We ran HSE06 on r2SCAN geometries on an In atom (bonded to 5 O and 1 H; to 5 O without the defect; 1.90 Å from the defect) at interstitial H (charge -1; as H on metal; nearest metals Zn at 1.7 Å, In at 1.9 Å, In at 3.4 Å, Zn at 3.5 Å and Ga at 3.5 Å) in amorphous InGaZnO4 of low density (4.75 g/cm³) (remark: such values missed their lab check, which had only other elements; a learned potential made the glass; usually not the lowest form at this charge; includes a lasting rearrangement of the glass) and found that its nuclear quadrupole interaction constant C_Q(¹¹⁵In) is 332 MHz.
When the reaction O-H* + SiMe3Cl + NMe3 → O-SiMe3* + NMe3·HCl (first ligand exchange) on α-cristobalite SiO2(101) with 4.9 single silanols per nm² (1.63 nm² cell) is calculated with r2SCAN+rVV10 (remark: the relay never takes the proton), the transition-state Bader charge of the reacting O atom is -1.53 e, the transition-state Bader charge of the reacting H atom is 0.64 e, the transition-state Bader charge of the reacting Si atom is 2.90 e, the transition-state Bader charge of the reacting Cl atom is -0.72 e and the transition-state Bader charge of the reacting N atom is -1.06 e.